With HSE06+D3(BJ), we obtain for EuOI [P4/nmm] a maximum atom-resolved spin moment of 5.910 μ_B. Calculations on a freestanding sheet of PbFI with N12-SX yield a computed minimum direct band gap of 3.708 eV. With r2SCAN+rVV10, we obtain for C4H12F4O2Te2Pb2 [P-1] (at 4.5 GPa) an electron effective mass m* of 0.75 mₑ. With PBEsol+DMFT, we obtain for Mg3CoO4 [Cmmm] a computed energy gap of 4.9 eV.